Compound & Space group & System & Method & Remark & Result \\
\hline
intermediate in the aqueous cleavage of the Si-Si bond of Si(SiH3)2(OH)-SiH3 (a cluster model of silicon) by HF2⁻ & - & 6 further explicit waters, etchant at 1 mol/L, associative path; at this point: adduct & ωB97M-V/SMD//B3LYP-D4 & - & Si-Si WBO (bond to leaving group) 0.82; IAO partial charge of the central Si 0.71 e; net atomic charge of the leaving Si from IAO population analysis 0.17 e; Si-F Wiberg bond order (new bond) 0.30 \\
ZnGaInO4 & P2/m & Zn on the Ga site (ZnGa), Ga and Zn ordered in rows, charge +1, spin 1, about Cs symmetry, nucleus: In with 6 O at 2.15 to 2.23 Å, 4.66 Å from the atom with the most spin & HSE & the isotropic part lacks core polarization & principal ¹¹⁵In hyperfine coupling constant of smallest magnitude -20.4 MHz; A(¹¹⁵In) principal value (second largest in magnitude) -21.1 MHz; ¹¹⁵In HFC tensor principal value of greatest magnitude -21.5 MHz \\
alpha-AlF3 (01-12), 5-fold coordinated site & - & ligand transfer F* + BCl3 → Cl* + BFCl2, which hands Cl to a top Al atom (originally bonded to 5 F), 1.92 nm² surface cell & rev-vdW-DF2//r2SCAN+rVV10 & not checked against measurements; the ligand ends on another atom & energy change of reaction, separated reactants to products after desorption -0.21 eV; desorption energy (E_des) of the gas-phase product 0.13 eV \\
Cu & Fm-3m & close-packed ledge of type A, with a fourfold microfacet, on (111)-oriented surfaces, one atomic layer in height, derived from (557) without reconstruction, steps separated by terraces of width 12.4 Å & GGA-PBEsol & the same calculation in r2SCAN+rVV10 missed its lab check & formation energy per step-edge period 314 meV; step line energy 124.3 meV/Å \\
Si & - & Sn-N pair (Sn_Si–N_i), most stable configuration of each charge state & HSE & - & P_min (q = -1, EF at VBM), lowest principal value of the elastic dipole tensor Pij (P > 0 for expansion) -3.6 eV; intermediate principal component of the defect elastic dipole in charge state -1, Fermi energy at the valence-band maximum, positive for a defect that expands the host 8.6 eV; largest principal value of the elastic dipole tensor in charge state -1 with the Fermi level at the VBM (positive for lattice expansion) 19.4 eV \\
gaseous Nb(NtBu)F2 & - & name: (tert-butylimido)difluoroniobium & binary-encounter-Bethe (BEB) theory on Hartree-Fock orbitals with an ωB97M-V threshold & not checked against measurements; Hartree-Fock's electronic state may differ from DFT's & total electron-impact ionization cross section at 10 eV 0.198 Å²; total electron-impact ionization cross section at 12 eV 0.593 Å²; total electron-impact ionization cross section at 15 eV 1.68 Å²; total electron-impact ionization cross section at 20 eV 5.05 Å²; total electron-impact ionization cross section at 30 eV 10.7 Å²; total electron-impact ionization cross section at 50 eV 15.9 Å² \\
amorphous In-Zn oxide (In:Zn = 1:2) & - & O atom (bonded to 1 In and 3 Zn at 1.95 to 2.13 Å), defect-free, quenched sample 1 & HSE06 on r2SCAN geometries & such values missed their lab check; a learned potential made the glass & nuclear quadrupole coupling constant C_Q of ¹⁷O 2.17 MHz \\
CoTe2 & P-3m1 & r2SCAN structure & PBEsol + Boltzmann transport with a constant relaxation time & the same calculation in r2SCAN missed its lab check on Hall coefficients for a constant mean free path; without dispersion, so weakly bound layers or chains may lie too far apart; so anisotropic that a polycrystal's value can lie far from the mean & ordinary Hall coefficient R0 at 295 K in a weak field parallel to a (negative for electron-like carriers) 1.68 ×10⁻¹⁰ m³/C; ordinary part of the weak-field Hall coefficient at 295 K for H//c (RH < 0 if electron-like) 2.31 ×10⁻¹⁰ m³/C; ordinary ⟨RH⟩ (295 K, B → 0, orientation average) 1.89 ×10⁻¹⁰ m³/C \\
beta-Si3N4 & - & Mg-O pair (MgSi–ON), charge 0, spin 1/2, on the N site with 3 Si at a mean 1.74 Å, about C1 symmetry, nucleus: O with 2 Si at 1.68 to 1.70 Å and 1 Mg at 1.96 Å, part of the defect, 3.2 Å from the atom with the most spin & DD-PBE0 on HSE06 geometries & - & ¹⁷O isotropic hyperfine coupling constant 1.57 MHz; ¹⁷O axial hyperfine parameter b with A∥ = a + 2b -0.23 MHz; oxygen-17 quadrupole coupling constant (QCC) -5.31 MHz; integrated spin magnetization in the atom's Voronoi volume -0.001 electrons \\
wurtzite-type GaN with zinc substituted on 33.3% and niobium on 16.7% of the cation sites & - & 0 GPa, Ga24Zn16Nb8N48 quasirandom supercell, single configuration & r2SCAN+rVV10 & - & crystallographic density 5.978 g/cc; effective polar phonon frequency (⊥ c) 502 cm-1; effective polar phonon frequency along c 440 cm-1 \\
non-crystalline In2O3 & - & H atom (neighbours In at 1.88 Å (which has 4 O), In at 2.10 Å (5 O); nearest O at 2.70 and 2.72 Å) at an O vacancy holding two H (charge +2; as one H on metal and a hydroxyl; the missing O was bonded to 4 In; nearest metals In at 2.1 Å, In at 2.5 Å, In at 2.8 Å, In at 2.9 Å and In at 3.5 Å) & r²SCAN & such values missed their lab check, which had only other elements; a learned potential made the glass & ²H NMR quadrupolar coupling parameter C_Q 0.033 MHz; electric-field-gradient (EFG) asymmetry η 0.73 \\
α-quartz SiO2 & P3221 & S on O's site next to interstitial Na, charge -1, atom: S with 1 Si at 1.99 Å and 1 Na at 2.54 Å, part of the defect & HSE06 ΔSCF on r2SCAN geometries & such values missed their lab check, which had only other elements & ΔEB(S 2p) relative to S_O (q = 0) -2.88 eV \\
Ge & - & substitutional H impurity (HGe) & r2SCAN with HSE06 band edges & an unsure finite-size correction; a charge may not be stable; spin-orbit coupling matters here, and is left out; a less sure level; this method missed its lab check & (2-/3-) triple acceptor level above the valence band 0.66 eV; (2-/3-) triple acceptor level below the conduction band 0.10 eV \\
bare Ru(0001) & - & tetrakis(tert-butoxo)hafnium adsorbed on a full inhibitor layer of (dimethylamino)trimethylsilane (bound by SiMe3(NMe2) → SiC5H14N* + ½ H2; 1.9 per nm²), 1.57 nm² cell & rev-vdW-DF2//r2SCAN+rVV10 & not checked against measurements & adsorption energy for molecular (undissociated) adsorption, negative if favourable -0.12 eV \\
LiSr2Ge3 & Pnnm & r2SCAN structure, axes c < a < b & r2SCAN + Boltzmann transport with a constant mean free path & this method missed its lab check; so anisotropic that a polycrystal's value can lie far from the mean; numerically unsure, as it hardly conducts in one direction & ordinary Hall coefficient R0 at 295 K in a weak field parallel to a (negative for electron-like carriers) 2.06 ×10⁻¹⁰ m³/C; ordinary RH (B ∥ b, B → 0, 295 K) 16.2 ×10⁻¹⁰ m³/C; ordinary part of the weak-field Hall coefficient at 295 K for H//c (RH < 0 if electron-like) 29.7 ×10⁻¹⁰ m³/C; ordinary ⟨RH⟩ (295 K, B → 0, orientation average) 16.0 ×10⁻¹⁰ m³/C \\
(203)[010] STGB in C11b WSi2 & - & - & GGA-PBEsol & not checked against measurements; a lower structure may exist & separation energy 3.62 J/m2 \\
AlN(10-10), with one OH on each top Al and one H on each top N & - & surface O atom (bonded to Al, and to Mo of the adsorbate; level with the adsorbate-free surface's top heavy atom) beside the adsorbed product of the step O-H* + MoO2Cl2 → O-MoO2Cl* + HCl, coverage 1.08 per nm² & PBEsol ΔSCF on r2SCAN+rVV10 geometries & its lab check passed, but had no case like this; the surface is metastable, as it has a lower form; the product may have lower forms & O 1s XPS peak position on a binding-energy scale zeroed at the adsorbate-free surface's vacuum level and calibrated with one measured line 535.90 eV \\
MgCl2(10-14) slab & - & ligand transfer Cl* + HCOOH → HCOO* + HCl, which hands HCOO to a top Mg atom (originally bonded to 5 Cl), 1.56 nm² surface cell & r2SCAN+rVV10 & not checked against measurements & binding energy of the reactant on the surface before reaction (negative if bound) -1.09 eV; energy change of reaction, separated reactants to products after desorption 0.00 eV; ΔE_rxn (separated reactants → adsorbed products, before desorption) -0.38 eV; desorption energy (E_des) of the gas-phase product 0.38 eV; energy change of reaction at infinite separation of reactants and products, using the lowest-energy form of the surface found -0.17 eV \\
a Si dangling bond (backed by three C) with added F near the interface of SiO2 on the polar faces of 4H-SiC (model 2) & - & 0.8 Å into the 4H-SiC from interface 1, the Si face, (0001), of 4H-SiC against SiO2 & r²SCAN & one site in one model; the site was built around H, so may be tight; a lower structure may be missing; not checked against measurements & energy change on passivation with the atomic chemical potential set by F2 molecules and the Fermi level at the center of the 4H-SiC bandgap (negative if energy is released) -5.36 eV; passivation reaction energy (negative if exothermic) from HF, releasing 1/2 H2 (Fermi level at mid-gap of 4H-SiC) -2.55 eV \\
interstitial H in amorphous In-Zn oxide (In:Zn = 1:3) & - & 153-atom sample no. 6 & HISS & a learned potential made the glass; not checked against measurements & charge transition level ε(+1/-1) below the CBM using the lowest-energy site of each charge state (-1 state restricted to the hydride) -0.90 eV; thermodynamic (+1/-1) level measured downwards from the conduction band minimum, with the site optimized separately for each charge state -0.88 eV \\
fluorinated β-phase Ga2O3(010) with 11.6 F per square nanometre & - & reaction Ga(acac)2* + F* + Hacac(g) → Ga(acac)3* + HF(g) at a top Ga atom (originally bonded to 3 F and 2 O), 1.37 nm² surface cell & HSE06-D3(BJ)//r2SCAN+rVV10 & not checked against measurements; a state may be metastable; crowded by its periodic images; the surface is metastable, as it has a lower form & ligand uptake energy (negative = exothermic) 0.47 eV \\
reaction GeBr2I(g) → GeBrI(g) + Br(g) & - & - & CCSD(T)//ωB97X-D3(BJ) & not checked against measurements & bond dissociation energy at 0 K 1.52 eV \\
O vacancy in amorphous In–Ga–Zn–O with a cation ratio In:Ga:Zn of 2:1:2 & - & EF − E_CBM = 0, Δμ = 0 with respect to ½O2 & HSE06 (relaxed in HSE06) & a learned potential made the glass; not checked against measurements; some of its traps are shallow in r2SCAN, and may ionise in a larger cell & standard deviation of the defect formation energy across sites (q = 0) 0.36 eV \\
amorphous Al2O3 & - & reaction Al-O + NH3 → Al-NH2 + H-O of one molecule with one Al-O bond, at one 1.82 Å bond picked as typical, with the attacked Al bonded to 5 O, and the leaving O to 3 Al at angles of 118° and 132° to the bond & PBE0-D3(BJ) on r2SCAN+rVV10 geometries & barely checked against measurements; a learned potential made the glass; other bonds change too; probably about 0.2 eV too low, to judge by coupled cluster on molecules; the search is unsure in glasses with a metal; the attacked bond doesn't fully break & saddle-point energy (isolated molecule + pristine glass taken as zero) 2.32 eV \\